| crystal | symmetry | theory | lowest optical phonon at the zone centre (negative if imaginary) [cm⁻¹] |
|---|---|---|---|
| fluorite-type PtGa2 | No. 225 | DFT-PBEsol | 166.3 |